DFT results

Crystal, Space group, Case, Theory, Remark, Result
CsRbCd2P2, P4mm, -, hybrid DFT (HSE06), without LO-TO splitting, highest phonon wavenumber at q = 0 (without LO–TO splitting) 247 1/cm
27R-SiC, -, under uniaxial strain of -1.5% in the [11̄00] direction, DFT (r2SCAN), -, energy difference ΔE with respect to the unstrained lattice 3.677 meV/atom; uniaxial stress (tension positive) -7.623 GPa
NiCuAg₈, "Cmmm, #65", ε_biax = +1.5% in the (001) plane, DFT (r2SCAN), -, a 4.108 Å; length of lattice vector b 19.87 Å; c 3.947 Å; ρ 10.15 g/cm³; mean NN distance 2.730 Å; distance from copper to the closest atom in its first coordination shell 2.651 Å
ordered BaS₀.₇₅Te₀.₂₅, "Pmmm, #47", -, DFT (PBEsol), -, maximum zone-centre vibrational frequency of the computational cell 199.6 1/cm
Al₄AsBi₃, "R3m, #160", -, SevenNet-l3i5 (machine-learned potential), -, K0 41 GPa
AlRu₃Ta₂, "Cmmm, #65", -, DFT (PBEsol), -, longitudinal sound speed in the polycrystalline material 5.490 km/s; transverse sound velocity vt of the polycrystalline aggregate 2.768 km/s; Debye temperature from elastic constants 377.0 K
ordered Al₁.₅Ga₀.₅O₃, "Pc, #7", under uniaxial strain of -2% in the [010] direction, DFT (r2SCAN), -, atomic volume 8 Å³ per atom
ordered InTe₀.₅S₀.₅, "Pmn2₁, #31", under uniaxial strain of +2% in the [001] direction, DFT (PBEsol), doubtful: it relaxed to a cell whose proportions differ from the given one's by over 8%, atomic volume 27 Å³ per atom